Simulation summary

Formula	Theory	Work of interfacial separation [J m⁻²]	Shortest interatomic distance across the interface [angstrom]
Im-3m Na(110) on Pbcn Mo2C(010)	r²SCAN+rVV10	1.71	2.53